Calculated properties

compound	system	theory	remark	solute energy relative to that at its most favourable site in bulk Mo (negative values indicate a segregation tendency) [eV]
asymmetric high-angle grain boundary in bcc Mo, Σ33 (-2 -13 5)/(-3 -3 2), 33.6°, with interstitial O impurity	site no. 3 of 90 in order of increasing energy from a machine-learning potential, 0.72 solutes per nm²	DFT-PBEsol	not checked against measurements	-2.21